hybrid DFT (HSE06) gives Al_Mg (13-fold site) in orthorhombic Mg5Pd2Cu (Pbam, no. 55) (site fraction 1/20) a density of states within about 0.4 eV of the Fermi level of 0.288 states/eV per atom. r²SCAN-L predicts that tetragonal Pd2AuZn3 (P4/mmm, no. 123) has a density of states within about 0.4 eV of the Fermi level of 0.301 states/eV per atom.